Task: estimate the r²SCAN+SOC result for electrons in Ba3SrSi2 [Pmc21] (remark: The undoped crystal's own electrons and holes change the coefficient by 10 μV/K or more up to 10¹⁸ per cm³ at 600 K and up to 10¹⁹ at 900 K, and the second set's often at heavier doping and lower temperature too. Those values hang on the gap, and on giving electrons and holes the same relaxation time. r2SCAN usually makes a gap too narrow. HSE06 gives these bands a gap of 0.60 eV).
Answer: Seebeck coefficient (1e+18 cm⁻³ doping, 900 K) -128 μV K⁻¹, Seebeck coefficient (1e+19 cm⁻³ doping, 900 K) -217 μV K⁻¹, Seebeck coefficient (1e+20 cm⁻³ doping, 900 K) -214 μV K⁻¹ and Seebeck coefficient (1e+21 cm⁻³ doping, 900 K) -99 μV K⁻¹

Q: What does HSE06+SOC give for p-type conduction in ordered Hf0.5Ti0.5O2 [Cmmm]?
A: The Seebeck coefficient (1e+18 cm⁻³ doping, 900 K) is 722 μV K⁻¹, the Seebeck coefficient (1e+19 cm⁻³ doping, 900 K) is 523 μV K⁻¹, the Seebeck coefficient (1e+20 cm⁻³ doping, 900 K) is 327 μV K⁻¹ and the Seebeck coefficient (1e+21 cm⁻³ doping, 900 K) is 152 μV K⁻¹.

Task: estimate the HSE06+SOC result for p-type conduction in BiMg2AlO6 [R3].
Answer: Seebeck coefficient (1e+18 cm⁻³ doping, 900 K) 881 μV K⁻¹, Seebeck coefficient (1e+19 cm⁻³ doping, 900 K) 683 μV K⁻¹, Seebeck coefficient (1e+20 cm⁻³ doping, 900 K) 484 μV K⁻¹ and Seebeck coefficient (1e+21 cm⁻³ doping, 900 K) 287 μV K⁻¹

Task: estimate the r²SCAN+SOC result for electrons in alpha-Bi2O3 [P21/c].
Answer: Seebeck coefficient (1e+18 cm⁻³ doping, 900 K) -711 μV K⁻¹, Seebeck coefficient (1e+19 cm⁻³ doping, 900 K) -513 μV K⁻¹, Seebeck coefficient (1e+20 cm⁻³ doping, 900 K) -318 μV K⁻¹ and Seebeck coefficient (1e+21 cm⁻³ doping, 900 K) -135 μV K⁻¹